Simulation summary

Ti2SiC (space group P4/mmm) / HSE06 (remark: doubtful: the cell and its end members may not have kept one structure) / energy relative to the composition-weighted average of TiC and TiSi in their Fm-3m forms 464.6 meV/atom